{"compound": "Cd2STe", "space_group": "R3m, #160", "method": "PBEsol", "remark": "doubtful: it includes the strain energy of another functional's geometry", "ΔH_f [eV per atom]": -0.4}
{"compound": "HfZrTi2Si4Ge4", "space_group": "P2, #3", "method": "PBEsol", "N(E) within ~0.4 eV of E_F [states/eV per atom]": 0.346, "ΔE_mix vs. P2 ZrTiSi2Ge2 and P2 HfTiSi2Ge2 [meV atom⁻¹]": -0.964}